Compound; Symmetry; Functional; Remark; Result
BaNbP₂; R3̄m, No. 166; PBEsol; without LO-TO splitting; highest zone-center phonon 349 cm⁻¹
Ba3SrGe2O8; Amm2; rigid-ion Morse (force field); -; volume 14.3 Å³ per atom